With ωB97M-V/SMD//B3LYP-D4 with no outer waters, we obtain for the aqueous conversion of [Ce(P2O7)(H2O)6]⁻ (square antiprismatic, doublet, ligand bound by 2 phosphoryl O) to [Ce(P2O7)(H2O)5]⁻ (capped octahedral, doublet, ligand bound by 2 phosphoryl O) (balanced by liquid water; ligand, in any protonation state: pyrophosphate) (remark: not checked against measurements) a Gibbs energy change under standard-state conditions at 25 °C of 2.8 kJ mol⁻¹.
Calculations on the aqueous conversion of [La(H2PO4)2(H2O)7]⁺ (tricapped trigonal prismatic, singlet, ligand bound by 2 phosphoryl O, protonated at phosphoryl O ×4) to [La(H2PO4)2(H2O)6]⁺ (square antiprismatic, singlet, ligand bound by 2 phosphoryl O, protonated at phosphoryl O ×4) (balanced by liquid water; ligand, in any protonation state: phosphate) with PBE0-D3(BJ)/SMD//B3LYP-D4 with no outer waters (remark: not checked against measurements) yield a Gibbs energy change under standard-state conditions at 25 °C of -11.0 kJ mol⁻¹.
With r²SCAN-D4/SMD//B3LYP-D4 with no outer waters, we obtain for the aqueous conversion of [Fe(C6H9N3O2)(OH)(H2O)3]²⁺ (octahedral, sextet, ligand bound by 1 carboxyl O and 1 ring N, protonated at amine N and ring N) to [Fe(C6H8N3O2)(H2O)3]²⁺ (octahedral, sextet, ligand bound by 1 amine N, 1 carboxyl O and 1 ring N, protonated at ring N) (balanced by liquid water; ligand, in any protonation state: L-histidinate) (remark: not checked against measurements) a Gibbs energy change under standard-state conditions at 25 °C of 9.7 kJ mol⁻¹.
Calculations on the aqueous conversion of [Zr(C4H3O6)(OH)2(H2O)2]⁻ (distorted pentagonal bipyramidal, singlet, ligand bound by 1 alcohol O, 1 alcohol OH and 1 carboxyl O, protonated at coordinated alcohol O) to [Zr(C4H4O6)(OH)3(H2O)2]⁻ (octahedral, singlet, ligand bound by 1 carboxyl O, protonated at alcohol O ×2) (balanced by liquid water; ligand, in any protonation state: L-tartrate) with LC-ωPBE-D3(BJ)/SMD//B3LYP-D4 with no outer waters (remark: not checked against measurements) yield a Gibbs energy change under standard-state conditions at 25 °C of 4.7 kJ mol⁻¹.
Calculations on the aqueous conversion of [WO2(C4H4O5)(OH)]⁻ (distorted octahedral, singlet, ligand bound by 1 alcohol O and 2 carboxyl O, protonated at carboxyl O) to [WO(C4H3O5)(OH)2]⁻ (octahedral, singlet, ligand bound by 1 alcohol O and 2 carboxyl O) (balanced by liquid water; ligand, in any protonation state: L-malate) with LC-ωPBE-D3(BJ)/SMD//B3LYP-D4 with no outer waters (remark: not checked against measurements) yield a Gibbs energy change under standard-state conditions at 25 °C of 1.3 kJ mol⁻¹.
With PBE0-D3(BJ)/SMD//B3LYP-D4 with no outer waters, we obtain for the aqueous conversion of [TaO(C3H2O4)(OH)3]²⁻ (distorted octahedral, singlet, ligand bound by 2 carboxyl O) to [TaO(C3H2O4)(OH)3(H2O)]²⁻ (octahedral, singlet, ligand bound by 1 carboxyl O) (balanced by liquid water; ligand, in any protonation state: malonate) (remark: not checked against measurements) a Gibbs energy change under standard-state conditions at 25 °C of 26.0 kJ mol⁻¹.
With LC-ωPBE-D3(BJ)/SMD//B3LYP-D4 with no outer waters, we obtain for the aqueous conversion of [Fe(C2H4NO2)2(H2O)2] (octahedral, quintet, ligand bound by 2 amine N and 2 carboxyl O) to [Fe(C2H4NO2)2(H2O)] (trigonal bipyramidal, quintet, ligand bound by 2 amine N and 2 carboxyl O) (balanced by liquid water; ligand, in any protonation state: glycinate) (remark: not checked against measurements) a Gibbs energy change under standard-state conditions at 25 °C of -2.5 kJ mol⁻¹.
Calculations on the aqueous conversion of [Sc(C6H4O2)(H2O)4]⁺ (octahedral, singlet, ligand bound by 2 phenolic O) to [Sc(C6H5O2)(OH)(H2O)3]⁺ (octahedral, singlet, ligand bound by 1 phenolic O and 1 phenolic OH, protonated at coordinated phenolic O) (balanced by liquid water; ligand, in any protonation state: catecholate) with r²SCAN-D4/SMD//B3LYP-D4 with no outer waters (remark: not checked against measurements) yield a Gibbs energy change under standard-state conditions at 25 °C of 18.2 kJ mol⁻¹.
With PBE0-D3(BJ)/SMD//B3LYP-D4 with no outer waters, we obtain for the aqueous conversion of [Hf(H3SiO4)2(OH)4]²⁻ (octahedral, singlet, ligand bound by 2 O, protonated at O ×6) to [Hf(H2SiO4)(H3SiO4)(OH)3]²⁻ (octahedral, singlet, ligand bound by 3 O, protonated at O ×5) (balanced by liquid water; ligand, in any protonation state: silicate) (remark: not checked against measurements) a Gibbs energy change under standard-state conditions at 25 °C of 16.8 kJ mol⁻¹.
With PBE0-D3(BJ)/SMD//B3LYP-D4 with no outer waters, we obtain for the aqueous conversion of [TeO(C2HO4)2(OH)3]⁻ (octahedral, singlet, ligand bound by 2 carboxyl O, protonated at carboxyl O ×2) to [TeO(C2O4)2(OH)]⁻ (octahedral, singlet, ligand bound by 4 carboxyl O) (balanced by liquid water; ligand, in any protonation state: oxalate) (remark: not checked against measurements) a Gibbs energy change under standard-state conditions at 25 °C of -28.6 kJ mol⁻¹.
Calculations on the aqueous conversion of [Sc(NH2O)(H2O)5]²⁺ (distorted pentagonal bipyramidal, singlet, ligand bound by 1 O on N and 1 amine N) to [Sc(NH2OH)(OH)(H2O)4]²⁺ (octahedral, singlet, ligand bound by 1 O on N, protonated at amine N) (balanced by liquid water; ligand, in any protonation state: hydroxylamine) with LC-ωPBE-D3(BJ)/SMD//B3LYP-D4 with no outer waters (remark: not checked against measurements) yield a Gibbs energy change under standard-state conditions at 25 °C of 13.4 kJ mol⁻¹.
Calculations on the aqueous conversion of [Cd(C2H8N2)2(H2O)2]²⁺ (distorted octahedral, singlet, ligand bound by 4 amine N) to [Cd(C2H8N2)2(H2O)]²⁺ (trigonal bipyramidal, singlet, ligand bound by 4 amine N) (balanced by liquid water; ligand, in any protonation state: ethylenediamine) with PBE0-D3(BJ)/SMD//B3LYP-D4 with no outer waters (remark: not checked against measurements) yield a Gibbs energy change under standard-state conditions at 25 °C of -2.2 kJ mol⁻¹.
With LC-ωPBE-D3(BJ)/SMD//B3LYP-D4 with no outer waters, we obtain for the aqueous conversion of [Ce(C3H3O4)(H2O)7]³⁺ (tricapped trigonal prismatic, singlet, ligand bound by 2 carboxyl O, protonated at carboxyl O) to [Ce(C3H3O4)(H2O)8]³⁺ (tricapped trigonal prismatic, singlet, ligand bound by 1 carboxyl O, protonated at carboxyl O) (balanced by liquid water; ligand, in any protonation state: malonate) (remark: not checked against measurements) a Gibbs energy change under standard-state conditions at 25 °C of 10.5 kJ mol⁻¹.
Calculations on the aqueous conversion of [Mn(SO4)(H2O)5]⁺ (octahedral, quintet, ligand bound by 1 sulfuryl O) to [Mn(SO4)(H2O)4]⁺ (octahedral, quintet, ligand bound by 2 sulfuryl O) (balanced by liquid water; ligand, in any protonation state: sulfate) with r²SCAN-D4/SMD//B3LYP-D4 with no outer waters (remark: not checked against measurements) yield a Gibbs energy change under standard-state conditions at 25 °C of 0.1 kJ mol⁻¹.
Calculations on the aqueous conversion of [Cu(C5H8NO2)(H2O)4]⁺ (octahedral, doublet, ligand bound by 1 amine N and 1 carboxyl O) to [Cu(C5H8NO2)(H2O)2]⁺ (square planar, doublet, ligand bound by 1 amine N and 1 carboxyl O) (balanced by liquid water; ligand, in any protonation state: L-prolinate) with PBE0-D3(BJ)/SMD//B3LYP-D4 with no outer waters (remark: not checked against measurements) yield a Gibbs energy change under standard-state conditions at 25 °C of 0.1 kJ mol⁻¹.
Calculations on the aqueous conversion of [Cu(C4H4O5)(H2O)3]⁻ (roughly seesaw, singlet, ligand bound by 1 carboxyl O, protonated at alcohol O) to [Cu(C4H4O5)(H2O)]⁻ (T-shaped, singlet, ligand bound by 1 alcohol OH and 1 carboxyl O, protonated at coordinated alcohol O) (balanced by liquid water; ligand, in any protonation state: L-malate) with PBE0-D3(BJ)/SMD//B3LYP-D4 with no outer waters (remark: not checked against measurements) yield a Gibbs energy change under standard-state conditions at 25 °C of -12.5 kJ mol⁻¹.